Calculated properties

According to r2SCAN on r2SCAN+rVV10 geometries, the reaction Si-O + CH3OH → Si-OCH3 + H-O of one molecule with one Si-O bond in Si30C10O55H30 model of organosilicate glass (SiCOH) with a methyl-to-silicon ratio of 1:3 (at one 1.64 Å bond picked as typical, with the attacked Si bonded to 3 O and 1 C, and the leaving O to 2 Si at an angle of 132° to the bond) (remark: not checked against measurements; the glass is a bond-switching model) has an energy of the molecule beside the bond before it reacts (relative to the free gas and the empty glass) of -0.21 eV. At the r2SCAN on r2SCAN+rVV10 geometries level, the reaction Si-H + H2S → Si-SH + H2 of one molecule with one Si-H bond in hydrogenated amorphous silicon carbide (SiC:H) with 42% H (modelled as Si40C44H60) (at one 1.49 Å bond picked as typical, with the attacked Si bonded to 2 H and 2 C, and the leaving H to 1 Si) (remark: not checked against measurements; the glass is a bond-switching model) shows an energy of the molecule beside the bond before it reacts (relative to the free gas and the empty glass) of 0.67 eV. According to PBE0-D3(BJ) on r2SCAN+rVV10 geometries, the reaction S-S + H2 → S-H + H-S of one molecule with one S-S bond in non-crystalline GeS2 (at one 2.05 Å bond picked for a low transition state and as typical, with the attacked S bonded to 1 S and 1 Ge, and the leaving S to 1 S and 1 Ge at an angle of 100° to the bond) (remark: not checked against measurements; a learned potential made the glass; includes a lasting rearrangement of the glass) has an energy of the molecule beside the bond before it reacts (relative to the free gas and the empty glass) of 0.15 eV. At the r2SCAN+rVV10 level, the reaction Ge-Se + HF → Ge-F + H-Se of one molecule with one Ge-Se bond in amorphous GeSe2 (at one 2.38 Å bond picked as typical, with the attacked Ge bonded to 4 Se, and the leaving Se to 2 Ge at an angle of 80° to the bond) (remark: not checked against measurements; a learned potential made the glass) shows an energy of the molecule beside the bond before it reacts (relative to the free gas and the empty glass) of -0.37 eV. At the PBE0-D3(BJ) on r2SCAN+rVV10 geometries level, the reaction Si-O + CH3OH → Si-OCH3 + H-O of one molecule with one Si-O bond in non-crystalline Si2N2O (at one 1.63 Å bond picked for a low transition state, with the attacked Si bonded to 3 O and 1 N, and the leaving O to 2 Si at an angle of 122° to the bond) (remark: not checked against measurements; a learned potential made the glass) shows an energy of the molecule beside the bond before it reacts (relative to the free gas and the empty glass) of -0.65 eV. At the PBE0-D3(BJ) on r2SCAN+rVV10 geometries level, the reaction Si-C + HCl → Si-Cl + H-C of one molecule with one Si-C bond in a-SiCN:H with 21 at.% H (modeled as Si46N32C26H28) (at one 1.96 Å bond picked for a low transition state and as typical, with the attacked Si bonded to 2 N and 2 C, and the leaving C to 1 H and 3 Si at angles of 106°, 114° and 120° to the bond) (remark: not checked against measurements; the glass is a bond-switching model; this glass's gap and easiest reactions may be those of defects) shows an energy of the molecule beside the bond before it reacts (relative to the free gas and the empty glass) of -0.58 eV. According to r2SCAN+rVV10, the reaction P-O + H2S → P-SH + H-O of one molecule with one P-O bond in Si28B6P4O75 glass (a borophosphosilicate with Si, B and P in the atomic proportions 14:3:2) (at one 1.56 Å bond picked as typical, with the attacked P bonded to 4 O, and the leaving O to 1 P and 1 Si at an angle of 134° to the bond) (remark: not checked against measurements; the glass is a bond-switching model) has an energy of the molecule beside the bond before it reacts (relative to the free gas and the empty glass) of 0.52 eV. At the PBE0-D3(BJ) on r2SCAN+rVV10 geometries level, the reaction Si-Si + NH3 → Si-NH2 + H-Si of one molecule with one Si-Si bond in Si52N56H16 supercell representing Si-rich amorphous SiN:H with 13 at% H (at one 2.36 Å bond picked as typical, with the attacked Si bonded to 1 H, 2 N and 1 Si, and the leaving Si to 3 N and 1 Si at angles of 104°, 107° and 116° to the bond) (remark: not checked against measurements; the glass is a bond-switching model) shows an energy of the molecule beside the bond before it reacts (relative to the free gas and the empty glass) of 0.81 eV. According to rev-vdW-DF2 on r2SCAN+rVV10 geometries, the reaction Ge-O + CH3OH → Ge-OCH3 + H-O of one molecule with one Ge-O bond in amorphous GeO2 (at one 1.77 Å bond picked for a low product, with the attacked Ge bonded to 4 O, and the leaving O to 2 Ge at an angle of 111° to the bond) (remark: not checked against measurements; a learned potential made the glass; other bonds change too) has an energy of the molecule beside the bond before it reacts (relative to the free gas and the empty glass) of -0.89 eV. According to PBE0-D3(BJ) on r2SCAN+rVV10 geometries, the reaction Ga-O + NH3 → Ga-NH2 + H-O of one molecule with one Ga-O bond in amorphous InGaZnO4 (at one 1.91 Å bond picked for a low transition state, with the attacked Ga bonded to 5 O, and the leaving O to 2 Ga and 1 In at angles of 104° and 105° to the bond) (remark: not checked against measurements; a learned potential made the glass; other bonds change too; the search is unsure in glasses with a metal) has an energy of the molecule beside the bond before it reacts (relative to the free gas and the empty glass) of -0.84 eV. At the r2SCAN on r2SCAN+rVV10 geometries level, the reaction W-O + H2S → W-SH + H-O of one molecule with one W-O bond in non-crystalline WO3 (at one 1.94 Å bond picked for a low transition state, with the attacked W bonded to 5 O, and the leaving O to 2 W at an angle of 105° to the bond) (remark: not checked against measurements; a learned potential made the glass; other bonds change too; its cells are open ones, with large voids; the search is unsure in glasses with a metal; counted from a lower form of the glass) shows an energy of the molecule beside the bond before it reacts (relative to the free gas and the empty glass) of -0.66 eV. According to r2SCAN+rVV10, the reaction Si-Si + H2 → Si-H + H-Si of one molecule with one Si-Si bond in a-SiO_x with x = 1.75 (simulation cell: Si40O70) (at one 2.35 Å bond picked as typical, with the attacked Si bonded to 3 O and 1 Si, and the leaving Si to 3 O and 1 Si at angles of 105°, 112° and 116° to the bond) (remark: not checked against measurements; the glass is a bond-switching model) has an energy of the molecule beside the bond before it reacts (relative to the free gas and the empty glass) of -0.10 eV. At the r2SCAN+rVV10 level, the reaction P-O + CH3OH → P-OCH3 + H-O of one molecule with one P-O bond in phosphosilicate glass with one P to eight Si (modelled as Si32P4O74) (at one 1.58 Å bond picked as typical, with the attacked P bonded to 4 O, and the leaving O to 2 P at an angle of 132° to the bond) (remark: not checked against measurements; the glass is a bond-switching model) shows an energy of the molecule beside the bond before it reacts (relative to the free gas and the empty glass) of -0.38 eV. At the r2SCAN on r2SCAN+rVV10 geometries level, the reaction Si-Si + HCl → Si-Cl + H-Si of one molecule with one Si-Si bond in amorphous SiOₓ with x = 1.5 (modelled as Si44O66) (at one 2.31 Å bond picked as typical, with the attacked Si bonded to 1 O and 3 Si, and the leaving Si to 3 O and 1 Si at angles of 105°, 111° and 116° to the bond) (remark: not checked against measurements; the glass is a bond-switching model) shows an energy of the molecule beside the bond before it reacts (relative to the free gas and the empty glass) of -0.05 eV. According to rev-vdW-DF2 on r2SCAN+rVV10 geometries, the reaction Si-C + CH3OH → Si-OCH3 + H-C of one molecule with one Si-C bond in organosilicate glass (SiCOH) with CH2 as a quarter of its bridges (modelled as Si32C16O48H32) (at one 1.86 Å bond picked as typical, with the attacked Si bonded to 2 O and 2 C, and the leaving C to 2 H and 2 Si at angles of 108°, 110° and 118° to the bond) (remark: not checked against measurements; the glass is a bond-switching model) has an energy of the molecule beside the bond before it reacts (relative to the free gas and the empty glass) of -0.62 eV. According to PBE0-D3(BJ) on r2SCAN+rVV10 geometries, the reaction La-O + NH3 → La-NH2 + H-O of one molecule with one La-O bond in non-crystalline La2Hf2O7 (at one 2.55 Å bond picked as typical, with the attacked La bonded to 8 O, and the leaving O to 1 Hf and 3 La at angles of 101°, 111° and 115° to the bond) (remark: not checked against measurements; a learned potential made the glass; other bonds change too; the search is unsure in glasses with a metal; includes a lasting rearrangement of the glass) has an energy of the molecule beside the bond before it reacts (relative to the free gas and the empty glass) of 1.38 eV. At the rev-vdW-DF2 on r2SCAN+rVV10 geometries level, the reaction Si-O + H2 → Si-H + H-O of one molecule with one Si-O bond in amorphous Al2SiO5 (at one 1.57 Å bond picked for a low transition state, with the attacked Si bonded to 4 O, and the leaving O to 1 Si and 1 Al at an angle of 121° to the bond) (remark: not checked against measurements; a learned potential made the glass; the search is unsure in glasses with a metal) shows an energy of the molecule beside the bond before it reacts (relative to the free gas and the empty glass) of 0.19 eV.